Simulation summary

interstitial H in amorphous In-Ga-Zn oxide (In:Ga:Zn = 4:2:3) (168-atom sample no. 2, Fermi level at the conduction band minimum, against ½H2) was studied in HSE06 (relaxed in HSE06) (remark: a learned potential made the glass; not checked against measurements; includes a lasting rearrangement of the glass), where its formation energy at the energetically preferred site for a hydroxyl beside a pair of trapped electrons, net charge -1 equals 0.27 eV. Substitutional strontium on the aluminum site (Sr_Al) in wurtzite aluminum nitride (net spin 2 μB at charge +1 and 1 μB at charge 0) was studied in HSE06 + one-dimensional multiphonon theory (remark: the carrier changes its orbital on the way; from an extrapolated curve; such values missed their lab check badly, and real capture can be far faster), where its hole trapping cross-section at 300 K, direct multiphonon mechanism, trap charge 0 before capture equals 7.3e-15 cm², its hole trapping cross-section at 150 K, direct multiphonon mechanism, trap charge 0 before capture equals 1.1e-14 cm², its hole trapping cross-section at 450 K, direct multiphonon mechanism, trap charge 0 before capture equals 5.4e-15 cm², its hole capture coefficient C_p at 300 K by direct multiphonon capture, initial charge state 0 equals 6.8e-08 cm³/s and its activation energy of the hole capture cross section near 300 K for charge state 0 equals -0.02 eV. Y-Mo co-doped m-HfO2 (P21/c), 6.25 cat% Y and 3.12 cat% Mo (stress-free, one quasi-random Hf29Y2MoO64 cell) was studied in r²SCAN+rVV10, where its density equals 9.742 g/cm³ and its effective polar phonon frequency ω_eff equals 338 cm-1. The nitrogen–silicon complex (N_O–Si_La) in hexagonal lanthana (charge +2, at a 4-fold site of O, C1 symmetry, local vibrational mode: the highest of 5, shared by the defect's N and Si) was studied in r2SCAN, where its KE(defect Si)/KE(mode) equals 0.40, its fraction of the mode's kinetic energy on one O atom 1.65 Å from the defect Si atom equals 0.36, its KE(defect N)/KE(mode) equals 0.12, its fraction of the mode's kinetic energy on one O atom 1.66 Å from the defect Si atom equals 0.06, its fraction of the mode's kinetic energy on one O atom 1.53 Å from the defect N atom equals 0.04 and its polar angle θ of the displacement relative to c (defect Si) equals 83 deg.